Simulation summary

Formula; System; Method; Remark; Total electron-impact ionization cross section at 70 eV [Å²]; Total electron-impact ionization cross section at 100 eV [Å²]; Total electron-impact ionization cross section at 200 eV [Å²]; Total electron-impact ionization cross section at 500 eV [Å²]; Total electron-impact ionization cross section at 1000 eV [Å²]
gaseous TaCl4(OPh); name: tetrachloro(phenoxo)tantalum; binary-encounter-Bethe (BEB) theory on G0W0 levels//ωB97X-D3(BJ); not checked against measurements; 32.8; 31.8; 25.0; 14.6; 8.79
gaseous WCl5(NHMe2); name: pentachloro(dimethylamine)tungsten; binary-encounter-Bethe (BEB) theory on G0W0 levels//ωB97X-D3(BJ); not checked against measurements; 31.4; 30.1; 23.3; 13.4; 8.08